Calculations on an O vacancy with added N near the interface of orthorhombic Hf0.5Zr0.5O2(100) on amorphous SiO2 (0.3 Å into the orthorhombic Hf0.5Zr0.5O2 from interface 1) with DFT (r2SCAN) (remark: one site in one model; includes a wider rearrangement of the stack; the same calculation in HSE06 missed its lab check) yield an Et − EV (+3/0, o-Hf0.5Zr0.5O2) of 1.38 eV and an Et − EV (+3/-1, o-Hf0.5Zr0.5O2) of 1.39 eV.